Computed values

| Compound | Case | Theory | Remark | Result |
|---|---|---|---|---|
| a-SiO2 with OH coverage of 4.1 nm⁻² | Cl atom (bonded to Al; accepting an H bond from O) of intact adsorbed AlMe2Cl, coverage = 0.69/nm2 | PBEsol ΔSCF on r2SCAN+rVV10 geometries | not checked against measurements; one small patch, and a learned potential made the glass; the surface is metastable, as it has a lower form | core-level Cl 2p3/2 binding-energy shift (relative to Cl bonded to Al in gaseous AlMe2Cl) -1.07 eV |
| H-terminated Si(100)-(2×1) (one H per dimer atom) | Cl atom (in ClMoO2; bonded to Mo) of the adsorbed product of the step Si-H* + MoO2Cl2 → Si-MoO2Cl* + HCl, coverage = 0.85/nm2 | HSE06 ΔSCF on r2SCAN+rVV10 geometries | not checked against measurements; the product may have lower forms; less sure, as electrons probably drifted into a level that the hole pulls down | Cl 2p3/2 binding energy shift relative to Cl bonded to Mo in gas-phase MoO2Cl2 -2.52 eV |
| Ir(111)-(2×2) with 0.25 ML of O in fcc sites | Cl atom (bonded to Ir of the surface) of adsorbed atomic Cl, coverage = 0.98/nm2 | RPBE ΔSCF on r2SCAN+rVV10 geometries | not checked against measurements | BE(Cl 2p3/2) + Φ(adsorbate-free surface) − BE(Cl 2p3/2, Cl bonded to H in HCl gas) -4.94 eV |
| bare amorphous InGaZnO4 | Cl atom (in ClMoO2; bonded to Mo) of reacted MoO2Cl2 (split into ClMoO2 (on Ga and O) and Cl (on Zn)), coverage 0.86 per nm² | PBEsol ΔSCF on r2SCAN+rVV10 geometries | not checked against measurements; one small patch, and a learned potential made the glass; other products may be lower | Cl 2p3/2 binding energy shift relative to Cl bonded to Mo in gas-phase MoO2Cl2 -0.66 eV |
| bare NiSi(010), in the setting Pnma, whose b is the shortest axis | Cl atom (bonded to Si of the surface) of reacted SiMe3Cl (split into C3H9Si (on Si) and Cl (on Si)), coverage 0.89 per nm² | PBEsol ΔSCF on r2SCAN+rVV10 geometries | not checked against measurements; the thin slab distorts; the surface is metastable, as it has a lower form; other products may be lower | core-level Cl 2p3/2 binding-energy shift (relative to Cl bonded to Si in gaseous SiMe3Cl, after adding the adsorbate-free surface's work function) -1.89 eV |
| clean Cu(111) surface | Cl atom (bonded to Mo, and to Cu of the surface; one of 2 alike) of intact adsorbed MoCl5, coverage = 1.14/nm2 | PBEsol ΔSCF on r2SCAN+rVV10 geometries | not checked against measurements; may include a change of magnetic state | BE(Cl 2p3/2) + Φ(adsorbate-free surface) − BE(Cl 2p3/2, Cl bonded to H in HCl gas) -4.06 eV |
| (2×2)-O/Ru(0001) (0.25 ML, hcp hollow) | Cl atom (in Cl4Si2; bonded to Si; one of 2 alike) of reacted Si2Cl6 (split into Cl4Si2 (on O and Ru) and 2 × Cl (on Ru)), coverage = 0.99/nm2 | PBEsol ΔSCF on r2SCAN+rVV10 geometries | not checked against measurements; other products may be lower | BE(Cl 2p3/2) + Φ(adsorbate-free surface) − BE(Cl 2p3/2, Cl bonded to Si in Si2Cl6 gas) -2.36 eV |
| bare monoclinic ZrO2(-111) | Cl atom (in Cl4Si2; bonded to Si; Cl-Si 2.05 Å) of reacted Si2Cl6 (split into Cl4Si2 (on O and Zr) and 2 × Cl (on Zr)), coverage 0.75 per nm² | HSE06 ΔSCF on r2SCAN+rVV10 geometries | not checked against measurements; other products may be lower | Cl 2p3/2 binding energy shift relative to Cl bonded to Si in gas-phase Si2Cl6 -0.71 eV |
| a-Al2O3 with OH coverage of 7.2 nm⁻² | Cl atom (no bond to the surface; accepting 2 H bonds from O) of reacted Si(nPr)Cl3 (split into C3H7Cl2Si (on O) and Cl (with no bond to the surface)), coverage = 0.90/nm2 | r2SCAN ΔSCF on r2SCAN+rVV10 geometries | not checked against measurements; one small patch, and a learned potential made the glass; the surface is metastable, as it has a lower form; other products may be lower | core-level Cl 2p3/2 binding-energy shift (relative to Cl bonded to Si in gaseous Si(nPr)Cl3) -3.22 eV; initial-state part of the Cl 2p3/2 shift (relative to Cl bonded to Si in gaseous Si(nPr)Cl3) -2.20 eV; final-state (screening) part of the Cl 2p3/2 shift (relative to Cl bonded to Si in gaseous Si(nPr)Cl3) -1.02 eV |
| a-HfO2 with OH coverage of 6.7 nm⁻² | Cl atom (in Cl5Si2; bonded to Si; one of 5 alike) of reacted Si2Cl6 (split into Cl5Si2 (on O) and Cl (with no bond to the surface)), coverage = 0.84/nm2 | r2SCAN ΔSCF on r2SCAN+rVV10 geometries | not checked against measurements; one small patch, and a learned potential made the glass; other products may be lower | Cl 2p3/2 binding energy shift relative to Cl bonded to Si in gas-phase Si2Cl6 -1.71 eV; initial-state contribution to the Cl 2p3/2 core-level shift relative to Cl bonded to Si in gas-phase Si2Cl6 -0.87 eV; screening contribution to the Cl 2p3/2 binding energy shift with respect to Cl bound to Si in gaseous Si2Cl6 -0.84 eV |
| Mo(110)-(2×1)-O (θ = 1/2, 3-fold hollow sites) | Cl atom (bonded to Ta, and to 2 Mo of the surface; one of 2 alike) of intact adsorbed TaCl5, coverage = 0.89/nm2 | RPBE ΔSCF on r2SCAN+rVV10 geometries | not checked against measurements; at best metastable, as a reacted form is lower | Cl 2p3/2 XPS chemical shift from Cl in the 2.32 Å Cl–Ta bond of gas-phase TaCl5 (work function of the adsorbate-free surface added) -1.65 eV |
| bare (0001)-oriented β-Si3N4 surface | Cl atom (bonded to Si of the surface; one of 3 alike) of reacted AlCl3 (split into Al (on N) and 3 × Cl (on Si)), coverage = 0.67/nm2 | PBEsol ΔSCF on r2SCAN+rVV10 geometries | not checked against measurements; the surface is metastable, as it has a lower form; other products may be lower | Cl 2p3/2 binding energy shift relative to Cl bonded to Al in gas-phase AlCl3 -1.33 eV |
| clean Rh(111) surface | Cl atom (bonded to 3 Rh of the surface; one of 2 alike) of reacted Si2Cl6 (split into 2 × Cl2Si (on Rh) and 2 × Cl (on Rh)), coverage = 1.01/nm2 | PBEsol ΔSCF on r2SCAN+rVV10 geometries | not checked against measurements; other products may be lower | BE(Cl 2p3/2) + Φ(adsorbate-free surface) − BE(Cl 2p3/2, Cl bonded to Si in Si2Cl6 gas) -2.52 eV |
| fluorinated wurtzite ZnO(10-10), with 11.9 F per nm² | Cl atom (bonded to 2 Zn of the surface) of reacted HfCl4 (split into Cl3Hf (on F, O and Zn) and Cl (on Zn)), coverage 0.75 per nm² | PBEsol ΔSCF on r2SCAN+rVV10 geometries | not checked against measurements; the surface is metastable, as it has a lower form; other products may be lower | Cl 2p3/2 binding energy shift relative to Cl bonded to Hf in gas-phase HfCl4 -0.69 eV |
| clean (110)-oriented RuAl surface | Cl atom (bonded to Si, and to Ru of the surface; one of 2 alike) of intact adsorbed SiHCl3, coverage = 1.00/nm2 | RPBE ΔSCF on r2SCAN+rVV10 geometries | not checked against measurements; at best metastable, as a reacted form is lower | BE(Cl 2p3/2) + Φ(adsorbate-free surface) − BE(Cl 2p3/2, Cl bonded to Si in SiHCl3 gas) -1.34 eV |
| clean W(110) surface | Cl atom (in Cl3W; bonded to W) of reacted WCl5 (split into Cl3W (on W) and 2 × Cl (on W)), coverage = 0.88/nm2 | RPBE ΔSCF on r2SCAN+rVV10 geometries | not checked against measurements; other products may be lower | BE(Cl 2p3/2) + Φ(adsorbate-free surface) − BE(Cl 2p3/2, Cl bonded to H in HCl gas) -4.79 eV |
| clean Si-Co-Si trilayer-terminated CoSi2(111) | Cl atom (bonded to Si and Co of the surface) of reacted GeCl4 (split into Cl3Ge (on Co and Si) and Cl (on Co and Si)), coverage = 0.91/nm2 | r2SCAN ΔSCF on r2SCAN+rVV10 geometries | not checked against measurements; other products may be lower | BE(Cl 2p3/2) + Φ(adsorbate-free surface) − BE(Cl 2p3/2, Cl bonded to Ge in GeCl4 gas) -2.42 eV; Cl 2p3/2 CLS in the initial-state approximation, relative to Cl bonded to Ge in gas-phase GeCl4, after addition of the adsorbate-free slab's work function 0.44 eV; electronic relaxation part of the work-function-corrected chlorine 2p3/2 XPS shift vs. Cl attached to Ge in GeCl4 vapour (Φ of the adsorbate-free surface added) -2.86 eV |
| clean (110)-oriented NiAl surface | Cl atom (bonded to Al and Ni of the surface) of reacted SiMe2Cl2 (split into C2H6ClSi (on Al and Ni) and Cl (on Al and Ni)), coverage = 1.08/nm2 | PBEsol ΔSCF on r2SCAN+rVV10 geometries | not checked against measurements; other products may be lower | core-level Cl 2p3/2 binding-energy shift (relative to Cl bonded to Si in gaseous SiMe2Cl2, after adding the adsorbate-free surface's work function) -2.38 eV |
| bare GaN(10-10) | Cl atom (bonded to Ga of the surface) of the adsorbed product of the step MoO2Cl2 → MoO2Cl* + Cl*, coverage 1.01 per nm² | HSE06 ΔSCF on r2SCAN+rVV10 geometries | not checked against measurements; the product may have lower forms | Cl 2p3/2 binding energy shift relative to Cl bonded to Mo in gas-phase MoO2Cl2 -3.59 eV |
| bare Ge(100), with buckled dimers (p(2×2)) | Cl atom (in ClH2Si; bonded to Si) of reacted SiH2Cl2 (split into ClH2Si (on Ge) and Cl (on Ge)), coverage 0.78 per nm² | r2SCAN ΔSCF on r2SCAN+rVV10 geometries | not checked against measurements; other products may be lower | Cl 2p3/2 binding energy shift relative to Cl bonded to Si in gas-phase SiH2Cl2 -2.07 eV; initial-state contribution to the Cl 2p3/2 core-level shift relative to Cl bonded to Si in gas-phase SiH2Cl2 -0.10 eV; screening contribution to the Cl 2p3/2 binding energy shift with respect to Cl bound to Si in gaseous SiH2Cl2 -1.97 eV |